| Compound | Case | Theory | Remark | Hf 4f7/2 CLS relative to the substrate component [eV] | Hf 4f7/2 XPS shift due to initial-state effects, measured from the substrate's own peak [eV] | Hf 4f7/2 final-state shift vs. the substrate line [eV] |
|---|---|---|---|---|---|---|
| HfO2(001) (monoclinic, fluorinated, bridging F: 7.6 nm⁻²) | surface Hf atom (bonded to 4 O and 2 F, and to O of the adsorbate; 0.9 Å below the adsorbate-free surface's top heavy atom) beside intact adsorbed MoO2Cl2, surface coverage 0.95 nm⁻² | r2SCAN ΔSCF on r2SCAN+rVV10 geometries | its lab check passed, but had no case like this; one of several forms of this termination; the surface is metastable, as it has a lower form; partly dissociated, with a bond stretched by over 18%; less sure for a transition metal in a compound | 0.09 | -0.14 | 0.23 |